Formula & Symmetry & Theory & Result \\
\hline
AgRu$_{15}$Ti$_{16}$ & Fm$\bar{3}$m & r²SCAN & density 8.52 g/cc; energy above the convex hull of competing phases 35 meV atom⁻¹; cohesion energy 6.14 eV/atom; electronic DOS g(E$_F$) 0.38 per eV per atom \\
GeSi$_{11}$C$_{12}$ & Pm & r2SCAN+rVV10 & density 3.49 g/cc; energy above the convex hull of competing phases 34 meV atom⁻¹; cohesion energy 6.49 eV/atom \\